Calculated properties

Task: estimate the LAK result for defect chalcopyrite CdAl2Te4.
Answer: calculated smallest direct gap 2.189 eV